Compound & Space group & Method & Calculated bandgap [eV] & experimental value \\
\hline
spinel CdCr2S4 & Fd-3m & RPBE & 0.64 & optical gap = 1.6 eV (spinel, 300 K, approximate) \\